Computed values

Compound & Space group & System & Method & Calculated band gap E_g [eV] \\
\hline
L12 Pt3Al & - & (110) biaxial strain, ε_∥ = +1.6%, ε_⊥ = 0 & MN12-SX & 0.0 \\
HgGaCl4 & P-1, #2 & uniaxially strained by -2.4% along [100] & HSE06+D3 & 3.9 \\
Ag2CuSn & Fm-3m, #225 & at p = 4 GPa & HSE & 0.0 \\
MnFe3Co3 & Fmm2, #42 & - & MS-B86bl & 0.0 \\
La4Pb2O & I4/mmm, #139 & - & MGGAC & 0.0 \\
Ti12CO3N2 & Cmm2, #35 & at p = 5 GPa & HSE03 & 0.0 \\
pyrochlore La2Zr2O7 & - & at p = 6 GPa & HSE & 5.6 \\
δ-VPO5 & - & uniaxially strained by +2% along [001] & PBEsol+U & 2.2 \\